Computed values

Al impurity at the fcc Cu Σ9 (114)[1-10] symmetric tilt GB, Cu-site substitution, solute areal density 3.69 nm⁻² by DFT (r2SCAN) (remark: a lower structure may exist) -> nearest-neighbour Al–Al spacing (minimum) 2.53 Å, nearest-neighbor Al-Cu distance (shortest) 2.65 Å, normal expansion relative to the clean grain boundary 0.04 Å
aqueous conversion of [VOF4(H2O)]²⁻ (octahedral, doublet) to [VOF4]²⁻ (trigonal bipyramidal, doublet), balanced with H2O(l) by ωB97M-V/SMD//B3LYP-D4 with 12 explicit outer waters and a learned potential's vibrations (remark: not checked against measurements; unsure by about 10 kJ/mol) -> ΔG⦵ at 25 °C 5.0 kJ/mol